Calculated properties

## hexagonal Hf3Al3C5 (space group P6_3/mmc, No. 194), dilute Cu dopant
r²SCAN results
remark: it replaces Al
heat of solution at saturation: 1.27 eV
change of volume: -0.9 Å³ per solute atom

## hexagonal HfB2, dilute Cu dopant
r²SCAN results
remark: it replaces B
heat of solution at saturation: 1.14 eV
change of volume: 9.3 Å³ per solute atom

## cubic Ta3Ni20B6 (space group Fm-3m, No. 225), dilute Zn dopant
r²SCAN results
remark: it replaces Ta
heat of solution at saturation: 0.07 eV
change of volume: -3.5 Å³ per solute atom

## tetragonal Ir3Si (space group I4/mcm, No. 140), dilute As dopant
r²SCAN results
remark: it replaces Si
heat of solution at saturation: 0.83 eV
change of volume: 3.0 Å³ per solute atom